Calculated properties

Formula  Symmetry  Case  Theory  Remark  Result
amorphous In-Ga-O with In:Ga = 1:5  -  O atom (bonded to 1 In and 2 Ga; 3.59 Å from the defect) at interstitial H (charge +1; as a hydroxyl; nearest metals Ga at 2.4 Å, Ga at 2.5 Å, Ga at 2.6 Å, Ga at 3.0 Å and Ga at 3.4 Å)  LAK on r2SCAN geometries  such values missed their lab check; a learned potential made the glass  quadrupole coupling C_Q of ¹⁷O 5.57 MHz
amorphous Ga-Zn oxide (Ga:Zn = 1:5)  -  O atom (bonded to 1 Ga and 2 Zn; 2.87 Å from the defect) at an O vacancy with one H 2.3 Å away (charge -1; as H on metal; the missing O was bonded to 1 Ga and 3 Zn; the metals nearest to the vacant site are Zn at 1.3 Å, Ga at 1.5 Å, Zn at 2.0 Å, Zn at 2.4 Å and Zn at 3.5 Å)  r²SCAN  such values missed their lab check; a learned potential made the glass; metals trap two of the electrons, and in HSE06 such forms are almost never as stable as charge +1  quadrupole coupling C_Q of ¹⁷O 3.19 MHz; field-gradient asymmetry η 0.25
tetragonal (P42/nmc) HfO2 with N on 3.12% of the anion sites and compensating vacancies on 1.56% of the O sites  -  clamped to the polar phase's (111) plane at +2% biaxial strain, in its own lowest orientation, Hf32O61N2 cell  LDA  the same calculation in r2SCAN+rVV10 missed its lab check; the tetragonal cell is distorted, and is tetragonal only on average  energy relative to the polar Pca21 film 16.4 meV per formula unit
Mo(110)-(2×1) with 0.5 ML of O in threefold hollow sites  -  Cl atom (in Cl4W; bonded to W; one of 2 alike) of reacted WCl5 (split into Cl4W (on Mo and O) and Cl (on Mo)), θ = 0.89 nm⁻²  PBEsol ΔSCF on r2SCAN+rVV10 geometries  not checked against measurements; other products may be lower  core-level Cl 2p3/2 binding-energy shift (relative to Cl bonded to H in gaseous HCl, after adding the adsorbate-free surface's work function) -4.02 eV
low-cristobalite SiO2(101) (single-silanol coverage: 4.9 nm⁻²)  -  band of the antisymmetric deformation of CH3 bonded to Si (6 modes per cell) at the reacting site before the step O-SiMe3* + Al2Me6 → O-Al2Me5* + SiMe4 (earlier: SiMe3(NMe2) binds at O-H and loses NMe2 as HNMe2), in-plane cell area of 1.6 nm²  r2SCAN+rVV10  such values missed their lab check in r2SCAN+rVV10  harmonic wavenumber (intensity-weighted mean) 1457 cm-1; harmonic wavenumber with D in place of H 1050 cm-1
TaSi2  P6222  Hf on Si's site  RPBE on r2SCAN geometries  not checked against measurements  solution energy (against bulk Hf and bulk Si) 1.74 eV
a-InGaZnO (In:Ga:Zn = 4:1:1)  -  O atom (bonded to 4 In; 3.70 Å from the defect) at interstitial H (charge -1; as a hydroxyl; nearest metals In at 2.5 Å, In at 2.7 Å, In at 2.8 Å, In at 3.2 Å and In at 3.3 Å)  HSE06 on r2SCAN geometries  such values missed their lab check; a learned potential made the glass; metals trap two of the electrons, and in HSE06 such forms are almost never as stable as charge +1; includes a lasting rearrangement of the glass  quadrupole coupling C_Q of ¹⁷O 1.93 MHz
β-Si3N4  -  Ag incorporated on the Si sublattice (Ag_{Si}), charge -2, spin 1/2, about Cs symmetry, nucleus: N with 3 Si at 1.72 to 1.75 Å, 4.58 Å from the atom with the most spin  r2SCAN on HSE06 geometries  -  quadrupole coupling eQVzz/h of ¹⁴N -2.14 MHz; net spin on the atom (in its Voronoi cell) 0.033 electrons
a-InGaZnO (In:Ga:Zn = 4:2:3)  -  In atom (bonded to 5 O; 3.99 Å from the defect) (the higher in shift of 2 such) at an O vacancy with one H 2.2 Å away (charge -1; as H on metal; the missing O was bonded to 1 In, 1 Ga and 2 Zn; the metals nearest to the vacant site are Zn at 1.4 Å, Ga at 1.5 Å, Zn at 2.0 Å, In at 2.4 Å and Zn at 3.4 Å)  r²SCAN  not checked against measurements; a learned potential made the glass; it may ionize in a larger cell; metals trap two of the electrons, and in HSE06 such forms are almost never as stable as charge +1; without the cell's charged background, about 0.2 eV higher per unit of positive charge; with the core hole its sign may differ  initial-state In 1s binding-energy shift (relative to its element's mean in the defect-free film) 0.00 eV; initial-state In 1s binding-energy shift (relative to the same atom without the defect) -0.18 eV
cleavage of fluorine from surface-bound AlFI, with AlI and F both staying adsorbed, on NiAl(100) terminated by aluminum  -  -  rev-vdW-DF2  -  Al-F distance in the transition state (breaking bond) 3.53 Å; magnitude of the transition state's imaginary frequency (rigid slab) 81 cm-1; zero-point correction to the forward barrier -0.02 eV
monoclinic HfO2(001) between TiN(111) electrodes  -  O atom (bonded to 3 Hf at 2.05 to 2.11 Å; 2.5 Å from the defect's centre; 3.3 Å into the monoclinic HfO2(001) from the electrode's outer plane) at interstitial O (0.9 Å outside the electrode's outer plane) in a stack  r2SCAN ΔSCF  atoms' shifts narrowly missed their lab check; one small model of the interface; the oxide's binding energies are probably too high  core-level O 1s binding energy (from the Fermi level, calibrated to one measured line) 531.29 eV
4H-SiC  P63mc  O on C's site next to a vacancy of C, on the hexagonal site of C and the quasi-cubic site of C, net spin 1 μB at charge +1 and 0 μB at charge 0  HSE06 + one-dimensional multiphonon theory  other routes probably dominate; such values missed their lab check badly, and real capture can be far faster  direct multiphonon capture cross-section at 300 K (electron capture at charge +1) 8.3e-19 cm²; direct multiphonon capture cross-section at 150 K (electron capture at charge +1) 6.9e-19 cm²; direct multiphonon capture cross-section at 450 K (electron capture at charge +1) 1.5e-18 cm²; direct multiphonon capture coefficient at 300 K (electron capture at charge +1) 1.6e-11 cm³/s; activation energy of the capture cross-section near 300 K (electron capture at charge +1) 0.03 eV